DFT results

| compound | space group | case | method | remark | result |
|---|---|---|---|---|---|
| wz-AlN with O impurities on 12.5% of anion lattice sites, compensated by vacancies on 4.17% of cation lattice sites | - | stress-free, Al46N42O6 cell, single domain | HSE06 hybrid DFT | not checked against measurements | piezoelectric coefficient e33 1.46 C m⁻²; piezoelectric coefficient e31 -0.74 C m⁻²; piezoelectric coefficient e15 -0.32 C m⁻²; piezoelectric modulus e31,f of a laterally clamped film -1.18 C m⁻² |
| gas-phase reaction cyclo[C(CH3)CH2CH2CH2CH] → cyclo[C(CH3)CHCH2CHCH] + H2 | - | - | transition-state theory on ωB97M(2)//PBE0-D3(BJ) with Lindemann falloff | the same calculation in ωB97M-V missed its lab check on main-group rates | log10 of the rate coefficient in s⁻¹ at 300 °C with N₂ as bath gas at 100 Pa -10.1 |
| Ag1 Cd1 Sb1 | No. 216 | r2SCAN structure | r²SCAN + SOC | without dispersion, so weakly bound layers or chains may lie too far apart | Sharvin conductance per unit area through the (001) plane 0.355 ×10¹⁵ S/m²; Sharvin conductance per unit area through the (110) plane 0.384 ×10¹⁵ S/m²; Sharvin conductance per unit area through the (111) plane 0.395 ×10¹⁵ S/m² |
| polar o-phase (Pca21) HfO₂ (001) film with 6 layers of metal ions and vacuum on both sides | - | polar axis c, 1×2 cell, with 2 × (OH⁻ added on the positive face and H⁺ added on the negative face), doped with 2 Lu for Hf and 1 O vacancy per 52 Å² cell, dopants in the outermost cation layer at the polarization's negative face | LDA on r²SCAN+rVV10 geometries | the same calculation in r2SCAN+rVV10 missed its lab check | segregation energy from the film's middle (negative if favorable) -0.252 eV per Lu |
| single zinc solute atom on a substitutional site 4.6 Å below the (100) surface of tungsten | - | - | r²SCAN+rVV10 on rescaled rev-vdW-DF2 geometries | the same calculation in rev-vdW-DF2 missed its lab check on pure metals | substitution energy of Zn for W relative to bulk Zn and bulk W 1.46 eV |
| clean (0001) surface of ruthenium | - | band of the C-H stretch of CH3 bonded to N (the 4th highest in wavenumber of 5 such; 2 modes per cell) at the reacting site after the step Hf(NMe2)4 → Hf(NMe2)3* + NMe2*, 1.0 nm² cell | DFT (PBEsol) | the product may have lower forms | average interatomic distance in the bonds that stretch 1.127 Å |
| cluster of 6 copper atoms on the (0001) face of α-Al₂O₃ fluorinated with 15.3 bridging fluorine atoms per square nanometer | - | lowest form found, unreacted with the surface | HSE06+D3(BJ)//r²SCAN+rVV10 | the same calculation in r2SCAN+rVV10 missed its lab check | E_b = [n E_adatom/slab − E_cluster/slab − (n − 1) E_slab]/n 1.59 eV; binding energy per atom relative to free atoms (positive = bound) 1.82 eV; reaction energy for dissociation into adsorbed fragments of 4 and 2 atoms 2.61 eV |
| dissociation of adsorbed SiH₃OC(CH₃)(CHC(CH₃)(O)) into acac* and SiH₃* on Cu(111) | - | acac: acetylacetonate | harmonic transition-state theory on r²SCAN+rVV10//rev-vdW-DF2 | the same calculation in rev-vdW-DF2 missed its lab check on barriers; it probably has a faster way to split | log10(k_rev/s⁻¹) at 300 °C, per site at unit coverages 6.8; log10 γ at 300 °C, γ = reaction probability per gas-surface collision 0.0 |
| silicon dangling bond back-bonded to three nitrogen atoms near the interface of Si₃N₄ on polar Al₀.₂₅Ga₀.₇₅N faces | - | 1.0 Å into the amorphous Si3N4 from interface 2, the N face, (000-1), of Al0.25Ga0.75N against Si3N4, total charge 0, reaction: Si• + HF → Si-F + H | r2SCAN meta-GGA | one path at one site in one model; the released atom ends up bonded, not free; the start was held apart, and is no minimum; a doubtful saddle; no saddle lies above both ends; only H's modes are counted; not checked against measurements | ZPE correction to E_a,fwd with ordinary hydrogen (protium) 0.000 eV; ZPE(TS) − ZPE(initial state), D isotope 0.000 eV; ΔZPE of the reverse barrier with hydrogen -0.063 eV; ZPE correction to the reverse activation energy (D) -0.045 eV; ZPE correction to the reaction energy (H) 0.063 eV; ZPE correction to the reaction energy (D) 0.045 eV |
| S substituting for Mo at the coincidence interface of tetragonal MoSi2(110) with Ti-terminated TiN(111) | - | substituting for Mo 0.6 Å from the interface plane, one solute atom per 0.71 nm², matched at 4:9 surface cells, rotated by 0.1°, TiN strained by 0.9% and 0.6% | r2SCAN meta-GGA | not checked against measurements; an idealized interface, with no sites tried inside the TiN; the solute relaxes over 1 Å off that site | energy of the segregated solute minus that of the solute on a substitutional site in bulk MoSi₂ -2.68 eV |
| COH* -> CO* + H* on PtSi(011) with Si termination, in the b < a < c setting | - | - | rev-vdW-DF2 | not checked against measurements; the surface itself rearranges | energy change of the surface reaction, each species adsorbed on its own -1.10 eV |
| ZB GaAs | - | Cl_As defect, charge +1, spin 1/2, about C3v symmetry, nucleus: As with 4 Ga at 2.44 to 2.45 Å, 10.19 Å from the atom with the most spin, mean of 3 alike | PBEsol on HSE06 geometries | this charge is never the stable one | ⁷⁵As nuclear quadrupole coupling constant -3.16 MHz; spin density integrated over the atom's Voronoi cell 0.004 electrons |
| ordered Hf₀.₅Zr₀.₅O₂ | No. 7 | (Si_Hf–V_O) defect complex, an ordered alloy, in its lowest form at each charge | HSE06 hybrid DFT | the supercell may bias an open shell's anisotropy; not checked against measurements | ε(0/-1) − E_VBM at ΔV/V = -1.5% (hydrostatic) 4.717 eV; ε(0/-1) − E_VBM at ΔV/V = +1.5% (hydrostatic) 4.812 eV; Fermi level above E_V at which the stable charge state changes between 0 and -1, with -2% biaxial strain in the (001) plane 4.714 eV; Fermi level above E_V at which the stable charge state changes between 0 and -1, with +2% biaxial strain in the (001) plane 4.765 eV; Fermi level above E_V at which the stable charge state changes between 0 and -1, at -1% strain under uniaxial stress along [100] 4.701 eV; Fermi level above E_V at which the stable charge state changes between 0 and -1, at +1% strain under uniaxial stress along [100] 4.823 eV |
| amorphous In-Ga-Zn-O (In:Ga:Zn = 4:1:1) | - | In atom (bonded to 5 O at 2.03 to 2.22 Å), defect-free, quenched sample 3 | LAK on r²SCAN geometries | such values missed their lab check, which had only other elements; a learned potential made the glass | ¹¹⁵In NMR quadrupolar coupling parameter C_Q 140 MHz |
| an isolated pair of neutral Cd and In atoms | - | lowest electronic state found, relative to the separate atoms | scalar-relativistic ωB97M-V | not checked against measurements | interaction energy at a separation of 1.4 Å 50.06 eV; interaction energy at a separation of 1.5 Å 33.12 eV; interaction energy at a separation of 1.6 Å 21.95 eV; interaction energy at a separation of 1.8 Å 9.709 eV; interaction energy at a separation of 2 Å 4.254 eV; interaction energy at a separation of 2.2 Å 1.750 eV |
| OH⁻-induced cleavage in water of the Ge–Si bond in a Ge(OSiH₃)(SiH₃)₂-SiH₃ cluster representing SiGe below its native oxide layer | - | 3 further explicit waters, etchant at 1 mol/L, associative path | PBE0-D3(BJ)/SMD//B3LYP-D4 | this method missed its lab check | free energy of the pre-reaction complex with respect to the isolated reactants at 25 °C 32.2 kJ/mol; free energy of intermediate 1 (adduct) at 25 °C with respect to the separated reactants 23.3 kJ/mol; Gibbs free energy change at 25 °C from the separated reactants to the second intermediate, with the bond broken and a new group bonded to the central atom 90.7 kJ/mol; ΔG‡ for H transfer via TS3 measured from the separated reactants at 25 °C 89.9 kJ/mol; G(product complex) − G(separated reactants) at 25 °C 8.2 kJ/mol |
| the fcc Ir(111) / 6.9 N atoms per nm² / fcc Ir(111) junction | - | listed from the bottom up, close-packed rows parallel, the two leads aligned | DFT (PBEsol) | the same calculation in r2SCAN missed its lab check; an idealized interface | separation energy per unit area at the weakest plane 2.89 J m⁻² |
| ring-opening step C6(ring, ad) → C6(chain, ad) at the Rh(111) surface | - | chain-C6: a chain of bare carbon atoms, ring-C6: a ring of bare carbon atoms | non-spin-polarized r²SCAN+rVV10//rev-vdW-DF2 | the same calculation in rev-vdW-DF2 missed its lab check; these minima needn't be the lowest | intrinsic forward barrier from the minimum immediately before the transition state 1.169 eV; reverse barrier height measured from the first local minimum past the saddle point 0.810 eV |
| the reaction MoO2(C2H5)Cl* → MoO2Cl* + C2H5* on Mo(110) | - | - | r²SCAN+rVV10//rev-vdW-DF2 | this method puts whole depositions too far uphill | energy change of the surface reaction, each species adsorbed on its own -0.38 eV |
| free pair of neutral cobalt and tin atoms | - | lowest electronic state found, head-on collision, by centre-of-mass energy | scalar-relativistic MP2 | not checked against measurements | distance of closest approach at 100 eV 1.098 Å; distance of closest approach at 300 eV 0.854 Å |
| free pair of neutral helium and arsenic atoms | - | lowest electronic state found, relative to the separate atoms | scalar-relativistic LDA | not checked against measurements | interaction energy at a separation of 2.2 Å 0.365 eV; interaction energy at a separation of 2.4 Å 0.168 eV; interaction energy at a separation of 2.6 Å 0.068 eV; interaction energy at a separation of 2.8 Å 0.019 eV; interaction energy at a separation of 3 Å -0.002 eV |
| tetragonal (P42/nmc) ZrO2 | - | clamped to the polar phase's (011) plane at -3% biaxial strain, in its own lowest orientation | DFT-LDA | the same calculation in r2SCAN+rVV10 missed its lab check | tr(ε^S)/3 (static, relative) 34.0; static ε^S_33 in the film frame, fourfold axis at ~45° to the film normal 36.5; minimum principal static dielectric constant (clamped, constant strain) 19.5; second-largest principal static permittivity at constant strain 38.0; maximum principal value of the clamped static dielectric tensor (constant strain) 44.5 |
| noncentrosymmetric orthorhombic Pca2₁ polymorph of HfO₂ | - | (001) film at -2% biaxial strain, uniform polarization reversal with the polar and spacer layers swapping roles | HSE06 on r²SCAN+rVV10 geometries | - | calculated bandgap energy (at the transition state) 6.35 eV |
| amorphous In-Ga-Zn oxide (In:Ga:Zn = 2:1:3) | - | O atom (bonded to 2 In, 1 Ga and 1 Zn; 2.85 Å from the defect) at interstitial H (charge -1; as a hydroxyl; nearest metals Zn at 2.5 Å, Zn at 2.5 Å, Zn at 2.6 Å, In at 2.7 Å and In at 2.7 Å) | HSE06 on r²SCAN geometries | such values missed their lab check; a learned potential made the glass; metals trap two of the electrons, and in HSE06 such forms are almost never as stable as charge +1; includes a lasting rearrangement of the glass | electric quadrupole coupling constant C_Q of the O-17 nucleus -1.57 MHz |